Q: What does r2SCAN give for Li2Pd3Pt9Cd2 (space group Fmm2)?
A: The formation energy is -0.32 eV atom⁻¹.

Task: estimate the PET-OMat-S (machine-learned potential) result for the AuGaTe₂ (112̄0) surface (space group P3m1, no. 156) (4.4 Å slab).
Answer: surface formation energy 0.04 J m-2

Q: What does PBE give for MoCr₂Ge₆ (space group C222, no. 21)?
A: The formation energy is 0.04 eV atom⁻¹.

Q: What does PBEsol give for Zn substituting for In in InSn (space group Pm-3m) (1 in 16) (remark: doubtful)?
A: The density of states within about 0.4 eV of the Fermi energy is 0.447 states/eV per atom.